Computed values

formula  system  method  remark  log k (base 10, k in s⁻¹) for the surface reaction from the adsorbed state at 250 °C  lg(k_rev/s⁻¹), T = 250 °C  log10 of the reaction probability at 250 °C
methylated amorphous SiO2 (a model of SiOCH), with 2.8 Si-CH3 and 1.4 OH per nm²  reaction [C4H9O3P]H* + Hf(NMe2)4 → [C4H9O3P]Hf(NMe2)3* + HNMe2 (Hf(NMe2)4 = tetrakis(dimethylamido)hafnium) at a full inhibitor layer of butylphosphonic acid (bound by BuPO3H2 + OH* → PC4H10O3* + H2O; 0.7 per nm²), 1.45 nm² cell, gas at 10 Pa  transition-state theory on rev-vdW-DF2//r2SCAN+rVV10  not checked against measurements; from a constrained structure, not a true saddle; one patch of a glass that a learned potential made; the slab may have a lower form; with estimated vibrations  12.1  -2.2  -1.5